Computed values

[r²SCAN+D3(BJ)] monoclinic C₁₂H₁₄N₄O₂ (P2₁/c, #14), at 1.5 GPa: computed minimum vertical band gap = 3.366 eV